Computed values

W3Mo [C2/m], Nb substituting for Mo, 1 in 8 by r2SCAN -> substitution energy -0.4 eV